Calculated properties

Q: What does DFT-PBEsol give for Sr3Mn2O5Br2 (space group I4/mmm)?
A: The magnetization M is 0.67 μ_B/atom.

Q: What does AM05 give for Ru2 Si1 (space group No. 194)?
A: The magnetization M is 0.00 μ_B/atom.

Q: What does DFT-PBE give for Al3 Cu1 In2 O8 (space group No. 8) (-0.8% biaxial strain in the (001) plane)?
A: The magnetization M is 0.01 μ_B/atom.

Q: What does DFT-r2SCAN give for Hf1 O8 V1 Zr2 (space group No. 25)?
A: The magnetization M is 0.08 μ_B/atom.

Q: What does DFT-PBE give for Ca2 Ni2 Zn1 (space group No. 15)?
A: The magnetization M is 0.00 μ_B/atom.

Task: estimate the WC result for Fe7 Ni1 (space group No. 12).
Answer: magnetization M 1.90 μ_B/atom

Task: estimate the optB88-vdW result for Hf2 Nb1 O8 Ti1 (space group No. 35).
Answer: magnetization M 0.08 μ_B/atom

Task: estimate the DFT-PBEsol result for Al2 Ni3 (space group No. 123) (+1.5% biaxial strain in the (001) plane).
Answer: magnetization M 0.01 μ_B/atom